| Formula | Symmetry | System | Method | Magnetic moment [μ_B/atom] |
|---|---|---|---|---|
| MgTi2Cu3 | P4/mmm | on the lattice of MgTi2Pd3 | r2SCAN+D3(BJ) | 0.33 |
| CrInCaF6 | P312, trigonal | - | DFT-r2SCAN | 0.33 |
| Cu2Co3W | P4/mmm, tetragonal | - | DFT-PBEsol | 0.36 |
| Ni10PtFe | C2/m, monoclinic | -1.6% uniaxial strain parallel to [010] | MGGAC | 0.92 |